Calculated properties

r2SCAN gives a Ga atom (bonded to 5 O at 1.83 to 2.18 Å) in low-density a-InGaZnO₄ (ρ = 5.53 g/cm³) (defect-free, quenched sample 2) (remark: such values missed their lab check; a learned potential made the glass) a ⁷¹Ga C_Q of 20.7 MHz and an EFG tensor asymmetry of 0.58.